First-principles data

HfCo2Si2 (I4/mmm), under uniaxial strain of +2.4% in the [001] direction, other dimensions fixed by PET-OMAD-S (machine-learned potential) => lowest zone-center optical phonon frequency (negative if imaginary) 135.0 1/cm